Calculated properties

zirconium titanate(100) surface (C2), d_slab = 7.3 Å by DFT-PBEsol => electron affinity χ 4.49 eV